Calculated properties

Crystal  Symmetry  Case  Functional  Remark  Result
Ti3NbMoAl3  P4mm, no. 99  gallium at the aluminum position (Ga_Al) (next to 4 Al, 4 Nb and 4 Ti), 1 in 12  DFT (PBEsol)  -  substitution energy -0.21 eV
Nb2CP  P6_3/mmc, no. 194  neutral phosphorus vacancy (V_P), 32-atom cell, from the pure elements  r2SCAN meta-GGA  -  energy of formation 2.55 eV
ZrTaSi  P-62m, no. 189  -  mBEEF  doubtful: it includes the strain energy of another functional's geometry  E_f -0.60 eV per atom
ScAg4  I4/m  (110) surface, 4.6 Å film  HSE06 hybrid DFT  doubtful: it includes the strain energy of another functional's geometry  E_surf 1.09 J/m2
(010)-oriented MnPt5Ni6 surface  Cmmm, no. 65  5.6 Å film  r2SCAN meta-GGA  -  calculated band-gap energy 0.00 eV
(100)-oriented BaCu2P2 surface  P4/nmm, no. 129  6.3 Å film  HSE06 hybrid DFT  doubtful: it includes the strain energy of another functional's geometry  E_surf 0.73 J/m2
cordierite (Mg2Al4Si5O18)  -  neutral magnesium on the aluminum site (Mg_Al) (site 1 of 2), 58-atom cell  r2SCAN meta-GGA  -  mean outward displacement of first-shell atoms from the defect site 0.171 Å; maximum host-atom displacement 0.191 Å
(100)-oriented ZnIn2SnSb4 surface  I-42m, no. 121  6.4 Å film  r2SCAN meta-GGA  -  ionization potential (IP) 5.01 eV
AlN  Fm-3m  Mn substituting for Al, 1 in 16  r2SCAN meta-GGA  -  total magnetic moment per cell 4 μB; maximum spin magnetic moment on a single atom 3.518 μB
orthorhombic CaGe2O5  -  -  MACE-MPA-0+D3(BJ) (machine-learned potential)  -  E_f -2.34 eV per atom
MnO  R-3m, no. 166  iron at the manganese position (Fe_Mn), under -3.6% of biaxial strain in the (0001) plane, 1 in 14  HSE06 hybrid DFT  -  calculated HOMO-LUMO energy gap ΔEHL 2.796 eV; total magnetic moment per cell 1 μB; maximum spin magnetic moment on a single atom 4.497 μB
In2Al3As4Sb  Imm2, no. 44  -  HSE06 hybrid DFT  -  calculated band-gap energy 1.48 eV
WB  -  (100) film, about 10 Å thick, with V for the outermost W  DFT (PBEsol)  -  workfunction 4.30 eV
MnAl4  I4/m, no. 87  -  r2SCAN meta-GGA  -  electronic DOS in a window of about ±0.2 eV centered on the Fermi energy 0.470 states/eV per atom; DOS spin polarization near EF -10.79 %; maximum spin magnetic moment on a single atom 2.374 μB
(10-10)-oriented CsNiI3 surface  P6_3/mmc, no. 194  6.8 Å film  r2SCAN meta-GGA  not the ground state  CBM depth below vacuum 3.66 eV
(010)-oriented Ca2PF surface  Pmmn, no. 59  6.4 Å film  DFT-LDA  -  calculated band-gap energy 0.00 eV
GaAl5As6  P2, no. 3  neutral arsenic vacancy (V_As) (next to 3 Al and 1 Ga), 24-atom cell  r2SCAN meta-GGA  -  calculated largest spacing between adjacent energy levels near the Fermi level 0.488 eV; calculated HOMO-LUMO energy gap ΔEHL 0.000 eV
Ca3Mn6SI17  Cm, no. 8  -  DFT-LDA  -  calculated largest spacing between adjacent energy levels near the Fermi level 0.780 eV; calculated HOMO-LUMO energy gap ΔEHL 0.000 eV
Pb2HfSnO6  R3  Al substituting for Pb (site 1 of 2), 1 in 6  PBEsol+SOC  -  total magnetic moment per cell 0.996 μB; maximum spin magnetic moment on a single atom 0.283 μB; maximum magnitude of the site-projected orbital moment 0.001 μB
TiWCoPt  Pmmm  neutral Co vacancy, 32-atom cell, from the pure elements  r2SCAN meta-GGA  -  energy of formation 2.10 eV
CoPt5Cu4  P4/mmm  -  HSE06 hybrid DFT  -  total magnetic moment per atom 0.29 μB per atom
BaScAs  P4/nmm, no. 129  lead at the arsenic position (Pb_As), 1 in 8  optB88-vdW  doubtful: it includes the strain energy of another functional's geometry  substitution energy 1.91 eV
luzonite Cu3AsS4  -  germanium at the arsenic position (Ge_As), 1 in 4  DFT (PBEsol)  -  electronic DOS in a window of about ±0.4 eV centered on the Fermi energy 0.322 states/eV per atom
(001)-oriented Ti2Ge surface  I4/mmm, no. 139  21.4 Å film  r2SCAN meta-GGA  -  average nearest-neighbor distance 2.613 Å; film thickness (nucleus to nucleus) 18.92 Å; minimum atomic pair distance r_min 2.599 Å
Cu4CoSnSiS7  P1  -  r²SCAN+rVV10  not the ground state  direction-averaged hole mass mh (harmonic mean) 0.409 m₀; maximum spin magnetic moment on a single atom 2.291 μB
CuGeNO  Pmc21  (110) surface, 8.4 Å film  r²SCAN+D3(BJ)  doubtful: it includes the strain energy of another functional's geometry  E_surf 1.55 J/m2
Mg2NbPd3  P4/mmm, no. 123  -  DFT-LDA  -  electronic DOS in a window of about ±0.2 eV centered on the Fermi energy 0.413 states/eV per atom
NbMo11Al4  I-42m  neutral Mo vacancy (site 3 of 3), 32-atom cell  DFT (PBEsol)  -  electronic DOS in a window of about ±0.4 eV centered on the Fermi energy 0.552 states/eV per atom
ScPt3Ga3  R-3, no. 148  -  DFT (PBEsol)  -  electronic DOS in a window of about ±0.4 eV centered on the Fermi energy 0.285 states/eV per atom; arithmetic mean of the Voigt and Reuss shear moduli 64.27 GPa; isotropic Young's modulus in the Voigt–Reuss–Hill (VRH) scheme 169.9 GPa; C11 247.6 GPa; C12 105.2 GPa; C13 121.5 GPa
(001)-oriented BeP2 surface  P4_12_12, no. 92  12.7 Å film  DFT (PBEsol)  -  calculated direct gap Eg,dir 1.509 eV
(110)-oriented Ta5W4Cu surface  P4/mmm, no. 123  4.5 Å film  EAM (force field)  -  E_surf 2.15 J/m2
CaAg2TeSe4  Imma  neutral Ag vacancy (site 2 of 2), 32-atom cell, from the pure elements  r2SCAN meta-GGA  -  energy of formation 0.37 eV